First-principles data

[r2SCAN+rVV10] vitreous Nb2O5, one Ne atom, transition state with closest guest–host pair Ne···O at 2.56 Å, in one cell's bottleneck, bounded by a ring of 6 Nb plus 6 O and centred 2.04 Å from the nearest atom of the glass without the guest (remark: a learned potential made the glass; bonds of the glass change): Bader charge of Ne = -0.03 e, largest displacement of an atom of the glass = 0.64 Å, strain energy of the glass = 0.14 eV
[HSE06 on r2SCAN+rVV10 geometries] HfO2 with the monoclinic P21/c structure and 3.12% cationic substitution by Ce, stress-free, Hf31CeO64 SQS supercell, one configuration (remark: not checked against measurements): energy relative to the polar Pca21 phase = -62.7 meV per formula unit
[transition-state theory on rev-vdW-DF2//r2SCAN+rVV10] bare Ru(0001) surface, reaction Si(OH)(OtBu)3 → C12H27O4Si* + H* (by O-H scission; Si(OH)(OtBu)3 = tris(tert-butoxy)(hydroxy)silane), 1.01 nm² slab cell, gas phase at 10 Pa (remark: this method missed its lab check on sticking probabilities; crowded by its periodic images; with estimated vibrations): log10 of the net rate per site in s⁻¹, ignoring competing reactions (150 °C) = 4.2, log10 of the net rate per site in s⁻¹, ignoring competing reactions (250 °C) = 4.2, log10 of the net rate per site in s⁻¹, ignoring competing reactions (350 °C) = 4.1, log10 of the net rate per site in s⁻¹, ignoring competing reactions (450 °C) = 4.0
[HSE06] O at an interstitial site in amorphous In-Ga-Zn oxide (In:Ga:Zn = 4:2:3 at. ratio), at a site where it rests at charge 0 as a peroxide ion, with O bonded to Zn at 1.91 Å, Zn at 2.05 Å, and O bonded to In at 2.13 Å, In at 2.28 Å, In at 2.52 Å (remark: a learned potential made the glass; not checked against measurements, and a related check on crystals missed; the RPA puts such levels lower in energy; one site in one model): transition level below conduction band (0/-2) = 0.29 eV